Simulation summary

compound; space group; system; theory; remark; result
3C-SiC; F-43m; Pt on Si's site, 3C polytype, charge +1, spin 1/2, about C1 symmetry, nucleus: C with 3 Si at 1.86 to 1.91 Å and 1 Pt at 2.02 Å, 2.02 Å from the atom with the most spin; r²SCAN on HSE06 geometries; in a test radical the isotropic part was over 25% off the all-electron value; "¹³C isotropic hyperfine parameter a_iso 18.7 MHz; b(¹³C) (where A∥ = a + 2b) 11.9 MHz"
C; Fd-3m; Ge on C's site next to interstitial C, charge +1, spin 1/2, about C1 symmetry, nucleus: C with 3 C at 1.30 to 1.44 Å, part of the defect and with the most spin; PBEsol on HSE06 geometries; -; "¹³C isotropic hyperfine parameter a_iso 53.4 MHz; b(¹³C) (where A∥ = a + 2b) 40.6 MHz; spin density integrated over the atom's Voronoi cell 0.342 electrons"
α-Al₂O₃; #167; Y-for-Al substitution next to a C-for-O substitution (Y_Al–C_O), charge -1, spin 1/2, about C1 symmetry, nucleus: C with 3 Al at 1.89 to 1.96 Å and 1 Y at 2.20 Å, part of the defect and with the most spin; DD-PBE0 on HSE06 geometries; -; "¹³C isotropic hyperfine parameter a_iso 44.7 MHz; b(¹³C) (where A∥ = a + 2b) 66.1 MHz; spin density integrated over the atom's Voronoi cell 0.763 electrons"
w-AlN; -; Ga-for-Al substitution next to a C-for-N substitution (Ga_Al–C_N), charge +1, spin 1, about C1 symmetry, nucleus: C with 3 Al at 1.98 to 2.15 Å and 1 Ga at 2.00 Å, part of the defect and with the most spin; DD-PBE0 on HSE06 geometries; -; "¹³C isotropic hyperfine parameter a_iso 18.7 MHz; b(¹³C) (where A∥ = a + 2b) -28.8 MHz; spin density integrated over the atom's Voronoi cell 1.217 electrons"